Computed values

## bare amorphous HfO2 surface, reaction [C6H7N]* + HfCl4 → [C6H7N]·HfCl4* at a full inhibitor layer of aniline (bound by aniline → C6H6N* + H*; 1.7 per nm²), slab cell with a surface area of 1.19 nm²
HSE06-D3(BJ)//r²SCAN+rVV10 results
remark: not checked against measurements; an unconfirmed saddle; one patch of a glass that a learned potential made
E_TS − E(separated reactants): -1.18 eV
E_a from the adsorbed state: 1.48 eV

## bare W(110), reaction MoO2(acac)2 → MoO(acac)2* + O* (MoO2(acac)2 = bis(acetylacetonato)dioxomolybdenum) at a full inhibitor layer of (dimethylamino)trimethylsilane (bound by SiMe3(NMe2) → SiC5H14N* + ½ H2; 2.0 per nm²), 1.48 nm² cell
r²SCAN+rVV10 results
remark: the inhibitors move aside, over an unknown barrier
reacting Mo-O distance at the transition state: 2.74 Å
reacting O-W distance at the transition state: 2.13 Å

## amorphous Al2O3 (7.2 OH per nm²) that has undergone O-H* + MoOF4 → O-MoOF3* + HF, reaction MoOF3* + H2 → MoHOF2* + HF, slab cell with a surface area of 1.11 nm²
ωB97M-V//r²SCAN+rVV10 results
remark: not checked against measurements; a lower path may exist; one patch of a glass that a learned potential made; the slab has a lower form
E_a from the adsorbed state: 1.46 eV
E_TS − E(separated reactants): 1.34 eV

## bare Cu(111) slab, (1-ethyl-1,4-cyclohexadiene)(ethylbenzene)ruthenium adsorbed on a full inhibitor layer of pyridine (bound by pyridine → C5H4N* + ½ H2; 4.7 per nm²), less one molecule per cell,, slab cell with a surface area of 1.48 nm²
rev-vdW-DF2//r²SCAN+rVV10 results
remark: not checked against measurements
non-dissociative adsorption energy (negative if bound): -0.80 eV

## bare Cu(111) versus dried amorphous SiO2, with strained, exposed Si and 1.4 free OH per nm², initial uptake of methoxo(methyl)bis(methylcyclopentadienyl)hafnium with no inhibitor, gas-phase precursor at a pressure of 10 Pa
transition-state theory on rev-vdW-DF2//r²SCAN+rVV10 (no better than guessing on published processes) results
remark: this method missed its lab check on sticking probabilities; first steps on ideal surfaces, not a film's selectivity; one patch of a glass that a learned potential made; the limits are for a further step that takes 1 s or no time; the slab has a lower form; this approach missed its lab check on selectivity; uptake on Cu(111) may be too high; uptake on dried SiO2 may be too high
lower limit of log10 of the uptake rate on Cu(111) over that on dried SiO2 (150 °C): -11.7
lower limit of log10 of the uptake rate on Cu(111) over that on dried SiO2 (250 °C): -10.2
lower limit of log10 of the uptake rate on Cu(111) over that on dried SiO2 (350 °C): -8.4
upper limit of log10 of the uptake rate on Cu(111) over that on dried SiO2 (150 °C): -3.4
upper limit of log10 of the uptake rate on Cu(111) over that on dried SiO2 (250 °C): -3.5
upper limit of log10 of the uptake rate on Cu(111) over that on dried SiO2 (350 °C): -2.8

## bare TiN(100) slab, H2O adsorbed on a full inhibitor layer of butylphosphonic acid (bound by BuPO3H2 → PC4H10O3* + ½ H2; 5.6 per nm²), 1.78 nm² slab cell, gas phase at 10 Pa
transition-state theory on rev-vdW-DF2//r²SCAN+rVV10 results
remark: r2SCAN+rVV10 missed its lab check on layers' densities and losses; its electronic state is in doubt
log10 of the fractional coverage of physisorbed or chemisorbed intact molecules in equilibrium with the gas at 250 °C, not counting reactions: -8.4

## amorphous SiO2 with 4.1 OH per 100 Å² of surface, reaction O-H* + Ru(PhEt)(Et-chd) → O-Ru(PhEt)(Et-chd·H)* (Ru(PhEt)(Et-chd) = (1-ethyl-1,4-cyclohexadiene)(ethylbenzene)ruthenium) at a full inhibitor layer of trimethoxy(propyl)silane (bound by Si(nPr)(OMe)3 + H* → SiC5H13O2* + CH4O; 2.8 per nm²), 1.45 nm² slab cell, gas phase at 10 Pa
transition-state theory on optB88-vdW//r²SCAN+rVV10 results
remark: not checked against measurements; a structure isn't fully relaxed; from a constrained structure, not a true saddle; one patch of a glass that a learned potential made; the slab has a lower form; with estimated vibrations
lg(k/s⁻¹) for the reaction starting from the adsorbed state, 250 °C: -48.3

## bare Pt(111) slab, reaction C5H14NSi* → CH2* + C4H12NSi* at a full inhibitor layer of (dimethylamino)trimethylsilane (bound by SiMe3(NMe2) → SiC5H14N* + ½ H2; 1.8 per nm²), slab cell with a surface area of 1.67 nm²
transition-state theory on optB88-vdW//r²SCAN+rVV10 results
remark: r2SCAN+rVV10 missed its lab check on layers' densities and losses; the products may lie far above their lowest places; with estimated vibrations
log10(k_rev/s⁻¹) at 250 °C: 6.4